Simulation summary

RPBE on r2SCAN geometries run on TiSi [Pnma], interstitial W diffusion, a > c > b (remark: not checked against measurements) finished: true interstitial energy above the ground-state configuration on a host lattice site = 0.78 eV
PBEsol on r2SCAN geometries run on TaB2 [P6/mmm], interstitial Ni diffusion (remark: not checked against measurements) finished: true interstitial energy above the ground-state configuration on a host lattice site = 2.72 eV
optB86b-vdW on r2SCAN geometries run on Pd2Si [P-62m], Pt migration by the interstitial mechanism (remark: not checked against measurements) finished: true interstitial energy above the ground-state configuration on a host lattice site = 0.06 eV
optB86b-vdW on r2SCAN geometries run on CoSi2 [Fm-3m], interstitial Cu diffusion (remark: not checked against measurements) finished: true interstitial energy above the ground-state configuration on a host lattice site = 0.23 eV
RPBE on r2SCAN geometries run on WC [P-6m2], Ta migration by the interstitial mechanism (remark: not checked against measurements) finished: true interstitial energy above the ground-state configuration on a host lattice site = 0.96 eV
DFT (r2SCAN) run on ZrB2 [P6/mmm], interstitial Au diffusion (remark: not checked against measurements) finished: true interstitial energy above the ground-state configuration on a host lattice site = 4.65 eV
optB86b-vdW on r2SCAN geometries run on Ta5N6 [P63/mcm], interstitial Hf diffusion (remark: not checked against measurements) finished: true interstitial energy above the ground-state configuration on a host lattice site = 0.19 eV
optB86b-vdW on r2SCAN geometries run on TaN [P-6m2], interstitial Sn diffusion (remark: not checked against measurements) finished: true interstitial energy above the ground-state configuration on a host lattice site = 1.92 eV